At the EV93 level, Mg4Te2I3Br in No. 8 shows a direction-averaged optical dielectric constant of 5.045 and a directionally averaged long-wavelength refractive index of 2.246.
According to optB88-vdW, COTe in No. 160 (under uniaxial strain of -1% in the [11-20] direction) (remark: doubtful: the differences between the cells may be largely numerical noise or rounding; without LO-TO splitting) has an ω_max(Γ) of 1862 1/cm.
According to PET-OMAD-S (machine-learned potential), Pd4Ag in No. 166 (under uniaxial strain of -2% in the [11-20] direction) has an E_strain of 2.624 meV atom⁻¹ and a tension-positive uniaxial stress of -3.068 GPa.
At the MACE-MPA-0 (machine-learned potential) level, Hf2V3Os in No. 166 shows an elastic stiffness c44 of 62.28 GPa, a Hill-averaged Poisson ratio of 0.352, a polycrystalline P-wave velocity of 4.568 km/s, a polycrystalline shear wave velocity of 2.184 km/s and a θD from elastic constants of 288.6 K.
According to vdW-DF-cx, TiCo2Al5 in No. 139 has a V/N of 14 Å3/atom.
According to MACE-MPA-0 (machine-learned potential), Be2AlGaSi2As6 in P1 has a heat of formation of -0.3 eV/atom.
According to PET-OMAD-S (machine-learned potential), Pb2HgSSe2 in No. 107 has a softest optical mode frequency at q = 0 (negative if unstable) of 10.75 1/cm.
According to GGA-PBEsol, CuMg2GaTe4 in No. 121 has a reciprocal of the direction-averaged inverse hole effective mass of 0.257 m0.
According to LAK, A15 Mo3Pt in No. 223 has a mean density of states in a window of roughly ±0.2 eV centred on EF of 1.109 states/eV per atom.
According to DFT-LDA, C3H3BrN2O3 in P21/m has a reciprocal of the direction-averaged inverse hole effective mass of 2.841 m0.
According to GGA-PBEsol, CaAgBi in No. 129 (remark: without LO-TO splitting) has an ω_max(Γ) of 168 1/cm.
According to r2SCAN+D3(BJ), CsKLaBiS4 in No. 10 (lattice fixed to that of CsKLaBiSe4) (remark: doubtful) has a reciprocal of the direction-averaged inverse hole effective mass of 0.929 m0.